{"formula": "iridium", "sg": "Fm-3m, No. 225", "case": "under [221] uniaxial tensile stress", "xc": "r2SCAN", "separation of the neighboring iridium atoms pulled apart most under tensile loading to 0% strain [Å]": 2.718, "separation of the neighboring iridium atoms pulled apart most under tensile loading to 1% strain [Å]": 2.742, "separation of the neighboring iridium atoms pulled apart most under tensile loading to 2.5% strain [Å]": 2.779, "separation of the neighboring iridium atoms pulled apart most under tensile loading to 5% strain [Å]": 2.844}
{"formula": "the gas-phase dissociative ionization e⁻ + Nb(NtBu)(OH) → Nb(OH)⁺ + NtBu + 2 e⁻", "xc": "ωB97M-V//ωB97X-D3(BJ)", "remark": "not checked against measurements; a ground state's spin is unsure", "0 K thermochemical limit for the reaction [eV]": 11.69}